DFT results

HSE gives indium on the tin site complexed with antimony on the tin site in tetragonal rutile stannic oxide (charge +1, spin 1/2, about Cs symmetry, nucleus: In with 6 O at 2.10 to 2.28 Å, part of the defect, 2.28 Å from the atom with the most spin) (remark: the isotropic part lacks core polarization) a principal ¹¹⁵In hyperfine coupling constant of smallest magnitude of -43.3 MHz, an intermediate-magnitude principal value of the ¹¹⁵In hyperfine tensor of -45.0 MHz and an A(¹¹⁵In) principal value (largest in magnitude) of -49.5 MHz.
HSE gives P on In's site in zinc-blende InP in F-43m (charge +1, spin 1/2, about C3v symmetry, nucleus: In with 4 P at 2.55 to 2.57 Å, 2.57 Å from the atom with the most spin, mean of 3 alike) (remark: its structure isn't quite that of the measured centre; rough, as it's sensitive to the k-mesh; the isotropic part lacks core polarization) a principal ¹¹⁵In hyperfine coupling constant of smallest magnitude of 5.79 MHz, an intermediate-magnitude principal value of the ¹¹⁵In hyperfine tensor of -8.70 MHz and an A(¹¹⁵In) principal value (largest in magnitude) of -12.3 MHz.
HSE predicts that zirconium on the indium site complexed with an indium vacancy in bixbyite indium sesquioxide in Ia-3 (charge -1, spin 1/2, on the In site with 6 O at a mean 2.18 Å and the In site with 6 O at a mean 2.19 Å, about C1 symmetry, nucleus: In with 6 O at 2.12 to 2.22 Å, 2.16 Å from the atom with the most spin) (remark: this charge is never the stable one; the isotropic part lacks core polarization) has a principal ¹¹⁵In hyperfine coupling constant of smallest magnitude of -116 MHz, an intermediate-magnitude principal value of the ¹¹⁵In hyperfine tensor of -120 MHz and an A(¹¹⁵In) principal value (largest in magnitude) of -124 MHz.
HSE predicts that manganese on the gallium site in monoclinic InGaZnO4 (IGZO) in P2/m (Ga and Zn ordered in rows, charge -1, spin 5/2, about Cs symmetry, nucleus: In with 6 O at 2.15 to 2.22 Å, 3.63 Å from the atom with the most spin, mean of 2 alike) (remark: the isotropic part lacks core polarization) has a principal ¹¹⁵In hyperfine coupling constant of smallest magnitude of 9.49 MHz, an intermediate-magnitude principal value of the ¹¹⁵In hyperfine tensor of 9.74 MHz and an A(¹¹⁵In) principal value (largest in magnitude) of 11.0 MHz.